Simulation summary

At the transition-state theory on HSE06-D3(BJ)//r²SCAN+rVV10 (no better than guessing on published processes) level, the initial uptake of GeCl4 with no inhibitor on clean Si(100)-p(2×2) with buckled dimers vs. amorphous Al2O3 with 7.2 OH/nm² (precursor at 10 Pa) (remark: r2SCAN+rVV10 missed its lab check on sticking probabilities; first steps on ideal surfaces, not a film's selectivity; one patch of a glass that a learned potential made; the slab has a lower form; this approach missed its lab check on selectivity; uptake on bare Si may be too low) shows a base-10 logarithm of the relative uptake rate on bare silicon versus Al2O3 at 400 °C of -0.1, a base-10 logarithm of the relative uptake rate on bare silicon versus Al2O3 at 500 °C of 0.0 and a base-10 logarithm of the relative uptake rate on bare silicon versus Al2O3 at 600 °C of 0.1.